We ran HSEsol on the (010) surface of InGa2P2Sb [Imm2] (8.2 Å film) and found that its computed band gap is 0.82 eV. We ran DFT-PBEsol on the Ag8Cu (0001) surface [P-31m, No. 162] (6.9-Å-thick slab) and found that its computed band gap is 0.00 eV. We ran DFT-HSE06 on the Rh2ScSi (100) surface [I4/mmm, No. 139] (6.2-Å-thick slab) and found that its computed band gap is 0.00 eV. In experiments on bulk FeSi (cubic, P213), the band gap is 0.06 eV (approximate, below 100 K; gap closes at higher temperature). We ran HISS on the CsCl-type FeSi (110) surface (17.4-Å-thick slab) and found that its computed band gap is 0.00 eV. When the S2Sc3 (11-20) surface [R-3m, No. 166] (7.1-Å-thick slab) is calculated with optB86b-vdW, the computed band gap is 0.00 eV. When the CoSc2Si2 (010) surface [C2/m, No. 12] (7.8-Å-thick slab) is calculated with DFT-HSE06, the computed band gap is 0.00 eV. We ran DFT-PBEsol on Ba2BrCIN2 [P1, No. 1] (remark: doubtful: it relaxed to a cell whose proportions differ from the given one's by over 8%) and found that its computed band gap is 3.82 eV. When AgCl7Cs2 [I4/mmm, No. 139] is calculated with DFT-HSE06, the computed band gap is 1.94 eV.